Calculated properties

KAg$_{5}$Se in P4/nmm | r²SCAN+rVV10 | formation energy: -0.30 eV atom⁻¹
ThHg2 in P6/mmm | DFT (r2SCAN) | formation energy: -0.34 eV atom⁻¹
Li$_{4}$AgH$_{3}$ in I4mm | vdW-DF3-opt2 | formation energy: -0.35 eV atom⁻¹
NbMo$_{3}$Re$_{4}$ in Im-3m | DFT (r2SCAN) | formation energy: -0.03 eV atom⁻¹
AgPb$_{3}$SbTe$_{5}$ in R3m | r²SCAN+rVV10 | formation energy: -0.31 eV atom⁻¹
CrAlB in Cmcm, no spin | DFT (r2SCAN) | formation energy: -0.33 eV atom⁻¹
KMnSe$_{2}$ in I-4m2 | DFT (r2SCAN) | formation energy: -0.98 eV atom⁻¹
BaW3P3 in P63/m | DFT (r2SCAN) | formation energy: -0.48 eV atom⁻¹